Computed values

formula  case  functional  remark  isotropic ⁷⁵As hyperfine coupling a [MHz]  axial ⁷⁵As hyperfine coupling b (A∥ = a + 2b) [MHz]
gallium arsenide  Vac(Ga)–Te(As), charge 0, spin 1, about C3v symmetry, nucleus: As with 4 Ga at 2.45 to 2.48 Å, 4.12 Å from the atom with the most spin, mean of 6 alike  HSE06  the ground state is unsure; probably depends on the cell's size; the isotropic part lacks core polarization; in a test radical the isotropic part was over 25% off the all-electron value  6.39  8.85